Computed values

formula  symmetry  case  theory  result
Ba₁₆CuAl₆NbSb₈S₄₀  Cm, monoclinic  -  HSEsol  calculated band gap Eg 2.35 eV
Tl₂SrO₂  R3̄m, rhombohedral  -  hybrid DFT (HSE06)  calculated band gap Eg 2.43 eV
SmAgTe₂  Pnma, orthorhombic  neutral vacancy on the tellurium sublattice (VTe), under tellurium-rich conditions  r2SCAN+rVV10  E_form 2.31 eV
Cs₂Ba₂TiNb₂O₁₀  Amm2, orthorhombic  -  DFT (r2SCAN)  volume 15.7 Å³ per atom
SnGe₂O₆  P4₂/mnm, tetragonal  -  hybrid DFT (HSE06)  calculated direct gap Eg^dir 3.30 eV; bandgap calculated with spin–orbit coupling (SOC) 3.30 eV; mass density 6.54 g/cm^3; signed distance to the hull of all other phases (positive above) 36 meV per atom
Zr₁₄N₁₉  C2/m, monoclinic  -  DFT (r2SCAN)  E_f -1.72 eV per atom
Zr₅Al₁₃Ge₂  I4/m, tetragonal  -  DFT (r2SCAN)  shear modulus of elasticity 94 GPa; Young's modulus 220 GPa
PbMn₃InAl₇Te₁₆  P1, triclinic  -  hybrid DFT (HSE06)  E_f -0.57 eV per atom